Simulation summary

B3LYP-D4/C-PCM with 12 explicit outer waters run on aqueous [MgBr(H2O)5]⁺, octahedral, singlet finished: d_avg(Mg–Br) = 2.807 Å, mean Mg–O(water) bond distance = 2.100 Å, number of H-bonds donated to outer-shell waters = 10, count of accepted hydrogen bonds from outer-sphere water = 7